Computed values

Co₂CuAuIn₃Al₃ (Pm) by PET-OMat-S (machine-learned potential) → formation energy from the elements -0.15 eV atom⁻¹
delafossite PdCoO2 (R-3m), Fe substituting for Co, 1 in 7 by LDA (remark: doubtful: it includes the strain energy of another functional's geometry) → ΔE_sub -0.14 eV
ThRhAl (P-62m), (10-10) surface, 6.1 Å film by r2SCAN → D(E) averaged from about 0.2 eV below to about 0.2 eV above EF 0.599 states/eV per atom
ZnSiN2 (P3m1), (11-20) surface, 9.1 Å film by PW91 → ionisation energy 5.08 eV
MgZnCd₄Te₆ (Cm) by PBEsol → crystal density 5.482 g/cm3, mean nearest-neighbor separation 2.727 Å, lattice constant a 7.845 Å, b lattice parameter 13.60 Å, lattice parameter c 7.849 Å, lattice angle β of the conventional cell 109.2 degrees
Ga4Se3S (P3m1), neutral S vacancy, 32-atom cell by HSE06@PBE → calculated energy gap between occupied and unoccupied states 0.714 eV
HfZrSn₂Se₈, 2D sheet by PBEsol → frequency of the highest optical mode at Γ in the computed cell 238.2 cm-1, alloy formation energy referenced to the corresponding ZrSnSe₄ and HfSnSe₄ sheets 0.084 meV atom⁻¹
1T-TiSe₂, 2D sheet, 4-layer stack by LDA → vacuum work function 5.62 eV
Y₃Sc₃FeSbP (Pm) by PBEsol → average volume per atom 21.8 Å³ per atom
YSc₃AlN₅ (Cm) by PBEsol → lattice constant a 5.495 Å, b lattice parameter 3.173 Å, lattice parameter c 13.00 Å, crystal density 4.747 g/cm3, mean nearest-neighbor separation 2.219 Å, average distance from Al to its 6 nearest neighbors 2.144 Å
ordered In₀.₅Ga₀.₅Te (R3̄m), (112̄0)-oriented surface, 4.3 Å slab by r2SCAN → CBM depth below vacuum 4.72 eV
Ni₃Ag (Pm3̄m) by rSCAN → D(E) averaged from about 0.4 eV below to about 0.4 eV above EF 1.062 states/eV per atom, spin polarization around the Fermi energy -69.07 %, highest spin magnetic moment among all atomic sites 0.565 μB